[r2SCAN on HSE06 geometries] GaAs, H–Ga defect pair (H_i–Ga_As), charge 0, spin 1/2, about Cs symmetry, nucleus: As with 4 Ga at 2.44 to 2.46 Å, 4.11 Å from the atom with the most spin, mean of 2 alike: quadrupole coupling eQVzz/h of ⁷⁵As = 11.5 MHz, net spin on the atom (in its Voronoi cell) = 0.038 electrons